Crystal & System & Method & Remark & Harmonic wavenumber (intensity-weighted mean) [cm-1] \\
\hline
α-cristobalite SiO2(101) with 4.9 single silanols per nm² & band of the antisymmetric deformation of CH3 bonded to O (4 modes per cell) at the reacting site after the step O-Hf(OMe)3* → O-HfH(OMe)2* + H2C=O (earlier: Hf(OMe)4 monomer binds at O-H and loses OMe as MeOH), 1.6 nm² cell & rev-vdW-DF2 & such values missed their lab check in r2SCAN+rVV10; the product may have lower forms & 1442 \\